## Ba₂In₂O₅ (C2/m, no. 12), (0 0 1) facet, thickness t = 11.9 Å
optB86b-vdW results
ionization potential (IP): 4.90 eV